Simulation summary

KNaCd2Sb2 in P-3m1, trigonal, (11-20)-oriented surface, film 7.2 angstroms in thickness
functional: HSE06
ionisation energy: 4.15 eV